First-principles data

Q: What does PBE+D3 give for Bi6Te5Se (P3m1, No. 156) (biaxially strained by -3% in the (0001) plane) (remark: doubtful: it includes the strain energy of another functional's geometry)?
A: The energy relative to the unstrained cell is 21.66 meV/atom.

Task: estimate the EAM (force field) result for Ni6PtPd (P4/mmm, No. 123) ([001]–[110] shear strain: +1.12%).
Answer: energy relative to the unstrained cell 0.455 meV/atom and shear stress 1.111 GPa

Task: estimate the EAM (force field) result for Pt3Co3Fe2 (P-4m2, No. 115) (uniaxial [001] strain of +2.4%, laterally clamped).
Answer: energy relative to the unstrained cell 5.121 meV/atom and uniaxial stress, positive in tension 5.538 GPa

Q: What does GFN1-xTB (tight binding) give for AlGa4P5 (Imm2, No. 44) (biaxially strained by -3.6% in the (001) plane)?
A: The energy relative to the unstrained cell is 21.00 meV/atom and the mean in-plane stress, positive in tension is -4.391 GPa.

Task: estimate the EAM (force field) result for MoW7 (P-4m2, No. 115) (+0.8% axial strain in the [001] direction).
Answer: energy relative to the unstrained cell 1.439 meV/atom and uniaxial stress, positive in tension 3.459 GPa

Task: estimate the SevenNet-l3i5 (machine-learned potential) result for Zr5C2N3 (R-3m) (-1.2% biaxial strain in the (0001) plane).
Answer: energy relative to the unstrained cell 5.034 meV/atom and mean in-plane stress, positive in tension -5.398 GPa

Task: estimate the GFN1-xTB (tight binding) result for In5P4As (I-4m2) (-0.75% biaxial strain in the (001) plane).
Answer: energy relative to the unstrained cell 0.710 meV/atom and mean in-plane stress, positive in tension -0.556 GPa

Task: estimate the GFN1-xTB (tight binding) result for wurtzite GaN (P63mc) (+2.4% uniaxial strain along [1-100]).
Answer: energy relative to the unstrained cell 3.344 meV/atom and uniaxial stress, positive in tension 3.450 GPa